Calculated properties

When LiInGeS4 (I-4) is calculated with r²SCAN+rVV10, the crystallographic density D_x is 3.27 g/cm³, the energy above the convex hull of competing phases is -1 meV atom⁻¹ and the cohesion energy is 3.76 eV per atom.
We ran DFT-r2SCAN on Chevrel-phase Mo₆YS₈ and found that its mean imaginary relative permittivity ε″ due to interband transitions in the 800–2500 nm range is 2.9, its average C_abs/V of a small sphere in water (λ = 700–1350 nm) is 1.2 μm² per μm³ and its average C_abs/V of a small sphere in water (λ = 400–700 nm) is 8.0 μm² per μm³.
When PtSiS (#29) is calculated with DFT-r2SCAN, the enthalpy of formation is -0.83 eV per atom.
We ran DFT-HSE06 on orthorhombic perovskite ZrCaO₃ and found that its calculated VBM–CBM gap is 5.64 eV.
When O3-ScNaO₂ (#166) is calculated with DD-r²SCANH, the DD-r2SCANH minimum direct gap minus fundamental gap is 0.73 eV.
We ran DFT-r2SCAN on GaSr₆Ge (#25) and found that its volume is 44.4 Å³ per atom.
When Cs2TlPo6 (I4/mmm) is calculated with r²SCAN+rVV10, the solar-weighted absorptance of a planar surface is 33 %, the −Re(ε)/Im(ε) at a wavelength of 633 nm is 5.14, the reflectivity R(λ = 633 nm) is 70 %, the luminous transmittance in daylight (10 nm film) is 83 % and the absolute reflectance anisotropy between polarizations at 633 nm is 73 points.
In experiments on SnS (Pnma), the cohesive energy is 682 kJ/mol (heats of formation). In experiments on SnS (orthorhombic, Pnma), the density is 5.22 g/cm³ (298 K). We ran r²SCAN+rVV10 on SnS (#129) and found that its crystallographic density D_x is 4.90 g/cm³, its energy above the convex hull of competing phases is 62 meV atom⁻¹ and its cohesion energy is 3.73 eV per atom.